Calculated properties

Compound  Space group  Theory  Magnetic moment [μB per atom]
orthorhombic FrGdZnPo3  Cmcm  r2SCAN+rVV10  0.00